First-principles data

formula & system & theory & mean lateral stress (at the highest normal stress, tension positive) [GPa] & shear stress on the boundary plane (at the highest normal stress) [GPa] \\
\hline
the (10-11)[1-210] symmetric tilt grain boundary in hcp Ru & pulled along its normal at 0 K with the lateral lattice held, 28-site bicrystal 2.7 Å across at its narrowest with boundaries 14 Å apart, 450 eV cutoff & r2SCAN & 18.5 & 0.7 \\